DFT results

Crystal & Space group & Functional & Remark & Result \\
\hline
HoSbO$_{4}$ & P2$_{1}$/c & DFT-r2SCAN & 4f levels left out & theoretical band gap 3.3 eV \\
Cr2Ni3Rh4 & C2/m & DFT-r2SCAN & - & elastic constant (C44) 156 GPa; elastic constant (C55) 97.9 GPa; elastic constant (C66) 144 GPa; elastic constant (C15) 40.1 GPa; elastic constant (C25) 3.2 GPa; elastic constant (C35) -31.3 GPa \\